crystal  case  method  remark  areal density of N(film)–B(electrode) contacts [per nm²]  shortest N(film)–B(electrode) distance [Å]  average N(film)–B(electrode) contact distance [Å]  areal density of N(film)–Ti(electrode) contacts [per nm²]  shortest N(film)–Ti(electrode) distance [Å]  average N(film)–Ti(electrode) contact distance [Å]
slab of hexagonal wurtzite Ga$_{0.67}$Sc$_{0.33}$N(0001) in contact on both sides with the B-terminated surface of short-circuited TiB$_{2}$(0001) electrodes  8 cation planes thick, ordered alloy with zigzag chains of the rarer cation, AlB2-type TiB2 strained to fit the film, single domain, at the interface that the polarization points away from  r2SCAN+rVV10  not checked against measurements; the electrode is strained by up to 5.3%; an electrode reconstructed; an interface reacted  17.6  1.44  1.57  10.6  2.22  2.24